Crystal	Case	Method	Remark	Site-substitution energy against elemental bulk Pt and Zr [eV]
Pt_Zr in a-Cu50Zr50	mean over sites	PBEsol on r2SCAN geometries	not checked against measurements; a learned potential made the glass; only 1 site gave a value	-1.12